crystal  case  method  remark  electronic energy change of the reaction, ΔE [eV]  reaction free energy at 200 °C with each gas at 1 bar [eV]  reaction free energy at 300 °C with each gas at 1 bar [eV]  reaction free energy at 400 °C with each gas at 1 bar [eV]
the reaction 2 Mo(N(CH3)2)4(g) + (CH3)2NNH2(g) → Mo2N(s) + 11/2 HN(CH3)2(g) + 7/2 CH3NCH2(g)  -  r2SCAN+rVV10//rev-vdW-DF2  this method missed its lab check, putting depositions too far uphill  -0.51  -5.34  -6.27  -7.20
reaction Ir(EtCp)(chd)(g) + 9/2 CH3OH(g) → Ir(s) + 13/2 C2H4(g) + 9/2 HCHO(g)  chd: 1,3-cyclohexadiene  r2SCAN+rVV10//rev-vdW-DF2  this method missed its lab check, putting depositions too far uphill  7.10  1.92  1.01  0.10
reaction Ru(hfac)2(CO)2(g) + 6 (CH3)2NNH2(g) → Ru(s) + 6 CH3NCH2(g) + 6 HCN(g) + 6 CO(g) + H2(g) + 12 HF(g)  hfac: hexafluoroacetylacetonate  rev-vdW-DF2  this method missed its lab check, putting depositions too far uphill  10.98  -9.42  -13.19  -16.97
reaction Ni(tmeda)Cl2(g) + HCOOH(g) → Ni(s) + tmeda(g) + CO2(g) + 2 HCl(g)  tmeda: tetramethylethylenediamine  r2SCAN+rVV10//rev-vdW-DF2  this method missed its lab check, putting depositions too far uphill  1.48  -0.22  -0.52  -0.81
reaction Ti(CH3CH(CH3)O)4(g) → Ti(s) + 3 CH3C(CH3)O(g) + CH3CH2CH3(g) + H2O(g)  -  RPBE//rev-vdW-DF2  this method missed its lab check, putting depositions too far uphill  4.38  0.86  0.20  -0.46
net deposition reaction MoF5 (g) + 13⁄4 SiH2I2 (g) -> MoSi2 (s) + 5⁄4 SiF4 (g) + 13⁄2 HI (g)  -  rev-vdW-DF2  this method missed its lab check, putting depositions too far uphill  -3.29  -5.12  -5.45  -5.78
reaction Zr(CH3)2Cp2(g) + 2 SiH4(g) → ZrSi2(s) + 6 C2H4(g)  -  r2SCAN+rVV10//rev-vdW-DF2  this method missed its lab check, putting depositions too far uphill  1.14  -0.79  -1.27  -1.73
the reaction Mo(CH2CHCH2)Cp(CO)2(g) + 14/3 O3(g) → Mo(s) + 6 CO2(g) + 4 CO(g) + 5 H2(g)  -  RPBE//rev-vdW-DF2  this method missed its lab check, putting depositions too far uphill  -30.69  -37.54  -38.79  -40.03